PBEsol gives SrBiO2Cl (space group P21/m) (remark: without LO-TO splitting) a highest Γ-point phonon frequency of 577 1/cm.

r²SCAN gives the (11-20) surface of Tl2MnSnCl6 (space group R-3) (3.7 Å film) (remark: not the ground state; doubtful: the result may have an error that comes from the set-up or the analysis) a max. atomic spin moment m_s of 4.418 μ_B.

r²SCAN gives MgZn2Te3 (space group Cc) a volume of 30 Å^3/atom.

PBEsol gives VMo3B4 (space group Pm) a polycrystalline longitudinal sound velocity of 8.369 km s⁻¹, a polycrystalline transverse sound velocity of 4.770 km s⁻¹ and a Debye temperature (elastic) of 735.5 K.

PBEsol gives the (110) facet of ordered W1.5Mo0.5Cr (space group P4/mmm) (6.5 Å film) a surface energy per unit area of 3.4 J/m^2.

HSE06 gives Rh2NiGa3 (space group P4/mmm) a near-Fermi-level density of states (DOS, window half-width ≈ 0.2 eV) of 0.385 states/eV per atom.

HSE06 gives the (111) facet of ZrCd3 (space group Pm-3m) (12.5 Å film) a calculated energy gap of 0.0 eV.

PBEsol predicts that Nb substituting for Mo (site 2 of 2) in TiMoC (space group R3m) (1 in 8) has a near-Fermi-level density of states (DOS, window half-width ≈ 0.4 eV) of 0.771 states/eV per atom.